Relaxed structures from a DFT study of Al(N(CH3)2)(CH3) adsorbed on Al-terminated D023-ZrAl3(110)

They can include metastable forms and reference structures, such as a clean host or a free molecule. Learned potentials proposed many of the starting structures, and made any amorphous part.

A slab (Al67C3H9NZr18), relaxed in rev-vdW-DF2 with the first 48 atoms held:
98
Lattice="12.1265 0 0 -0.2084 12.1247 0 0 0 25" pbc="T T F"
Al 6.063 0 6
Al 0.993 1.01 6
Al 8.05 2.021 6
Al 2.979 3.031 6
Al 10.036 4.042 6
Al 4.966 5.052 6
Al -0.104 6.062 6
Al 6.952 7.073 6
Al 1.882 8.083 6
Al 8.938 9.094 6
Al 3.869 10.104 6
Al 10.925 11.114 6
Al 3.529 0.505 7.417
Zr 10.662 1.439 7.417
Zr 5.437 2.602 7.417
Al 0.444 3.537 7.417
Al 7.502 4.546 7.417
Zr 2.508 5.481 7.417
Zr 9.41 6.644 7.417
Al 4.416 7.579 7.417
Al 11.474 8.588 7.417
Zr 6.481 9.523 7.417
Zr 1.256 10.685 7.417
Al 8.389 11.62 7.417
Al 6.063 0 8.834
Al 0.993 1.01 8.834
Al 8.05 2.021 8.834
Al 2.979 3.031 8.834
Al 10.036 4.042 8.834
Al 4.966 5.052 8.834
Al -0.104 6.062 8.834
Al 6.952 7.073 8.834
Al 1.882 8.083 8.834
Al 8.938 9.094 8.834
Al 3.869 10.104 8.834
Al 10.925 11.114 8.834
Zr 3.451 0.581 10.25
Al 10.584 1.516 10.25
Al 5.515 2.525 10.25
Zr 0.522 3.46 10.25
Zr 7.423 4.623 10.25
Al 2.43 5.558 10.25
Al 9.488 6.567 10.25
Zr 4.495 7.502 10.25
Zr 11.396 8.665 10.25
Al 6.403 9.599 10.25
Al 1.334 10.608 10.25
Zr 8.467 11.543 10.25
Al 6.056 0 11.567
Al 8.05 2.023 11.584
Al 10.034 4.039 11.584
Al -0.105 6.058 11.585
Al 1.883 8.085 11.579
Al 3.867 10.093 11.636
Al 1.019 1.027 11.743
Al 2.968 3.018 11.719
Al 4.978 5.068 11.724
Al 6.932 7.063 11.722
Al 8.948 9.106 11.716
Al 10.915 11.106 11.709
Zr 5.449 2.604 13.047
Zr 10.668 1.437 13.063
Zr 2.497 5.479 13.058
Zr 9.408 6.631 13.051
Zr 6.479 9.543 13.053
Zr 1.265 10.649 13.057
Al 3.511 0.528 13.32
Al 0.514 3.466 13.413
Al 7.431 4.617 13.423
Al 4.444 7.57 13.415
Al 11.376 8.644 13.361
Al 8.454 11.567 13.379
Al 6.124 0.027 14.2
Al 8.059 2.034 14.235
Al 10.036 4.037 14.238
Al 12.006 6.047 14.238
Al 1.826 8.023 14.208
Al 3.959 10.172 14.422
Al 4.966 5.074 14.549
Al 6.924 7.078 14.546
Al 8.937 9.108 14.541
Al 10.893 11.13 14.528
Al 1.011 0.986 14.594
Al 2.973 2.985 14.553
Al 1.5 10.339 15.867
N 3.437 10.335 16.343
H 3.775 0.332 16.446
H 3.492 8.233 16.688
C 3.881 11.57 17.019
H 4.983 11.594 17.119
H 4.949 9.112 17.221
C 3.848 9.167 17.152
H 11.555 9.807 17.353
C 0.494 10.013 17.541
H 3.446 11.634 18.033
H 0.901 9.152 18.097
H 3.433 9.232 18.172
H 0.543 10.889 18.211

A slab (Al67C3H9NZr18), relaxed in rev-vdW-DF2 with the first 48 atoms held:
98
Lattice="12.1265 0 0 -0.2084 12.1247 0 0 0 25" pbc="T T F"
Al 6.063 0 6
Al 0.993 1.01 6
Al 8.05 2.021 6
Al 2.979 3.031 6
Al 10.036 4.042 6
Al 4.966 5.052 6
Al -0.104 6.062 6
Al 6.952 7.073 6
Al 1.882 8.083 6
Al 8.938 9.094 6
Al 3.869 10.104 6
Al 10.925 11.114 6
Al 3.529 0.505 7.417
Zr 10.662 1.439 7.417
Zr 5.437 2.602 7.417
Al 0.444 3.537 7.417
Al 7.502 4.546 7.417
Zr 2.508 5.481 7.417
Zr 9.41 6.644 7.417
Al 4.416 7.579 7.417
Al 11.474 8.588 7.417
Zr 6.481 9.523 7.417
Zr 1.256 10.685 7.417
Al 8.389 11.62 7.417
Al 6.063 0 8.834
Al 0.993 1.01 8.834
Al 8.05 2.021 8.834
Al 2.979 3.031 8.834
Al 10.036 4.042 8.834
Al 4.966 5.052 8.834
Al -0.104 6.062 8.834
Al 6.952 7.073 8.834
Al 1.882 8.083 8.834
Al 8.938 9.094 8.834
Al 3.869 10.104 8.834
Al 10.925 11.114 8.834
Zr 3.451 0.581 10.25
Al 10.584 1.516 10.25
Al 5.515 2.525 10.25
Zr 0.522 3.46 10.25
Zr 7.423 4.623 10.25
Al 2.43 5.558 10.25
Al 9.488 6.567 10.25
Zr 4.495 7.502 10.25
Zr 11.396 8.665 10.25
Al 6.403 9.599 10.25
Al 1.334 10.608 10.25
Zr 8.467 11.543 10.25
Al 8.052 2.031 11.563
Al 10.034 4.036 11.599
Al 12.016 6.065 11.586
Al 1.882 8.088 11.587
Al 3.867 10.102 11.59
Al 5.866 12.121 11.584
Al 1.004 1.022 11.72
Al 2.982 3.032 11.692
Al 4.986 5.072 11.722
Al 6.94 7.056 11.726
Al 8.95 9.098 11.718
Al 10.908 11.094 11.732
Zr 5.456 2.591 13.045
Zr 2.5 5.503 13.041
Zr 6.465 9.522 13.047
Zr 10.643 1.442 13.062
Zr 9.418 6.625 13.06
Zr 1.257 10.692 13.07
Al 8.432 11.54 13.339
Al 0.536 3.454 13.354
Al 7.451 4.595 13.427
Al 4.478 7.518 13.408
Al 11.421 8.622 13.372
Al 3.456 0.58 13.461
Al 8.02 1.997 14.2
Al -0.098 6.053 14.238
Al 1.882 8.095 14.242
Al 3.863 10.106 14.243
Al 5.845 12.113 14.234
Al 10.065 4.039 14.254
Al 3.015 3.068 14.473
Al 4.979 5.071 14.544
Al 6.94 7.059 14.55
Al 8.95 9.103 14.538
Al 10.918 11.039 14.522
Al 1.015 1.016 14.684
Al 10.619 1.327 15.903
H 0.483 3.492 16.448
N 0.388 1.369 16.554
C 0.741 2.676 17.141
H 0.24 11.442 17.114
H 8.402 1.086 17.236
H 1.825 2.737 17.355
C 0.732 0.301 17.518
C 9.445 1.334 17.495
H 1.819 0.29 17.712
H 9.431 2.328 17.974
H 0.197 2.834 18.09
H 9.777 0.605 18.252
H 0.207 0.455 18.476
